Formula, Space group, System, Method, Result, observed
rock salt PbS, -, under uniaxial strain of +3.6% in the [111] direction, GW (G0W0 from PBE), theoretical smallest valence-to-conduction band gap at the same k-point 0.807 eV, "unstrained PbS (rocksalt, Fm-3m): smallest direct gap = 0.41 eV (300 K, direct)"
WMoN2, Pmc21, -1.6% biaxial strain in the (010) plane, PET-MAD-S 1.6 (machine-learned potential), E_strained − E_unstrained 8.961 meV atom⁻¹; average in-plane stress (tensile positive) -8.938 GPa, -